Within r2SCAN molecular dynamics, the recoil ejection of Br from the surface of initially bare Al(111), then modified (added Br: 4.8 per nm²) (kick along the outward normal to the Br atom, which has 1 Br-Al bond to the surface and is outermost, 0.83 nm² cell at 0 K, one trajectory after a recoil of 3.912 eV, the departing fragment being the kicked atoms with any ligands that hung on them, less any that have broken away) is found to have a sum of the atomic-sphere magnetic moments of the departing fragment at 194 fs of 0.09 μ_B and a sum of the atomic-sphere magnetic moments of the departing fragment at 271.92 fs of 0.06 μ_B.